When Ni2GeO4 (cubic, Fd-3m) is measured, the ordered moment is 2.2 μB (for Ni, 4.2 K). When spinel Ni$_{2}$GeO$_{4}$ (AFM, alternating (001) planes) is calculated with PBE0, the computed minimum direct energy gap is 4.384 eV and the maximum site-projected spin moment is 1.714 μB.
We ran DFT-PBE on CaAl2HfO6 (P4/mmm) and found that its computed minimum direct energy gap is 2.906 eV.